{"compound": "CH3CHCH2* dissociation to CH2CHCH2* + H* on CO/Ir(211) with 7.3 CO species/nm²", "system": "1.09 nm² cell", "method": "r2SCAN+rVV10//rev-vdW-DF2", "remark": "the same calculation in rev-vdW-DF2 missed its lab check on clean surfaces' barriers; the layer rearranges into a higher form than its reference, and a lower one may exist; the layer has a lower arrangement that the search missed; the barrier may be too high, as the path starts above the reactants' lowest state", "activation barrier from the adsorbed reactant [eV]": 0.35}
{"compound": "(CH3)3CN ligand loss, Mo((CH3)3CN)2(N(CH3)2)2(ads) → Mo((CH3)3CN)(N(CH3)2)2(ads) + (CH3)3CN(ads), on Mo(321) with 5.4 Al atoms/nm² preadsorbed", "system": "1.67 nm² cell", "method": "optB88-vdW//rev-vdW-DF2", "remark": "the same calculation in rev-vdW-DF2 missed its lab check on clean surfaces' barriers", "activation barrier from the adsorbed reactant [eV]": 0.17, "energy of the transition state relative to the gas-phase reactant [eV]": -2.86}
{"compound": "β-H elimination from adsorbed CpRu(CO)2(C2H5) to CpRu(CO)2(C2H4)* + H* on Ru(0001) precovered with 7.5 CO/nm²", "system": "1.59 nm² cell", "method": "RPBE//rev-vdW-DF2", "remark": "the reactant is unbound in this method, so this means little", "activation barrier from the adsorbed reactant [eV]": 1.31}
{"compound": "reaction Cu(cyclo[CH2CH2CHCHCH2CHCHCH])(hfac)* → Cu(hfac)* + cyclo[CH2CH2CHCHCH2CHCHCH]* on Al/Cu-terminated θ-CuAl2(101)", "system": "hfac: hexafluoroacetylacetonate", "method": "rev-vdW-DF2", "remark": "this method missed its lab check; a bond is so stretched that an adsorbate may be little more than its pieces", "activation barrier from the adsorbed reactant [eV]": 0.29}
{"compound": "reaction Rh(EtCp)* → Rh(cyclo[C(CHCH3)CHCHCHCH])* + H* on Rh(100)", "method": "rev-vdW-DF2", "remark": "this method missed its lab check", "activation barrier from the adsorbed reactant [eV]": 0.84}
{"compound": "reaction Al(EtCp)(CH3)* → Al(CH3)* + (EtCp)* on Al-terminated NiAl(100)", "method": "RPBE//rev-vdW-DF2", "remark": "an adsorbate's ring lies on the surface, and has nearly left its metal", "activation barrier from the adsorbed reactant [eV]": 0.29}
{"compound": "Co(CO)* ⟶ Co* + CO* dissociation on the Si-terminated (111) facet of CoSi2", "method": "rev-vdW-DF2", "remark": "this method missed its lab check; the barrier may be too low, as DFT didn't follow the whole path", "activation barrier from the adsorbed reactant [eV]": 1.57}
{"compound": "dissociation of ZrBr* into Zr* and Br* on the Al-terminated ZrAl3(110) surface of the D0₂₃ phase", "method": "r2SCAN+rVV10//rev-vdW-DF2", "remark": "the same calculation in rev-vdW-DF2 missed its lab check", "activation barrier from the adsorbed reactant [eV]": 1.23}
{"compound": "reaction Al(CH3CH(CH2)CH3)(Cp)* → Al(Cp)* + CH3CH(CH2)CH3* on Al/Cu-terminated η2-CuAl(001) (axes b < c < a)", "method": "RPBE//rev-vdW-DF2", "activation barrier from the adsorbed reactant [eV]": 0.36}
{"compound": "surface reaction SiHCl(ads) → SiCl(ads) + H(ads) on Co/Si-terminated CoSi(100) with 13.7 Si adatoms per nm²", "system": "1.17 nm² cell", "method": "rev-vdW-DF2", "remark": "this method missed its lab check on clean surfaces' barriers; the surface itself rearranges", "activation barrier from the adsorbed reactant [eV]": 0.41, "reverse activation barrier from the separately adsorbed products [eV]": 1.10, "energy of the transition state less that on the clean surface, both relative to the gas [eV]": 0.67}